{"compound": "AlGa2Cu3O6", "space_group": "C2/m", "method": "DFT (LDA)", "cell volume per atom [A^3/atom]": 10.3}
{"compound": "NiAs-type NiTe", "space_group": "P6_3/mmc", "method": "MS2", "remark": "doubtful", "density of states N(E) averaged over approximately EF ± 0.2 eV [states/eV per atom]": 0.517, "average Fermi velocity [10⁵ m/s]": 5.273}
{"compound": "CoPtNi2Si4", "space_group": "Pm", "method": "TPSS", "cell volume per atom [A^3/atom]": 12.6}
{"compound": "ThFe2", "space_group": "Fd-3m", "method": "PET-OMat-S (machine-learned potential)", "remark": "without LO-TO splitting", "highest optical phonon frequency at Γ [cm-1]": 216}
{"compound": "WS2", "system": "two-dimensional structure, in-plane εxx = εyy = +1.6%", "method": "WC", "calculated minimum direct energy gap [eV]": 1.732}
{"compound": "Sn2CdCaLi4", "space_group": "R-3m", "method": "SevenNet-0 (machine-learned potential)", "formation energy from the elements [eV per atom]": -0.42}
{"compound": "TiCrCN", "space_group": "Pmmm", "method": "PET-OMat-S (machine-learned potential)", "GH [GPa]": 129.9, "Hill Young's modulus EH [GPa]": 322.5, "ν (Hill average)": 0.241, "isotropic aggregate VP [km/s]": 8.330, "speed of sound (shear waves, polycrystal) [km/s]": 4.862, "Debye temperature ΘD from the average sound velocity [K]": 757.8}
{"compound": "NiFeB", "space_group": "Fmmm", "system": "-1.5% uniaxial deformation along [001]", "method": "MACE-MPA-0 (machine-learned potential)", "ΔE vs. the undeformed cell [meV atom⁻¹]": 2.001, "uniaxial stress σ (positive in tension) [GPa]": -4.840}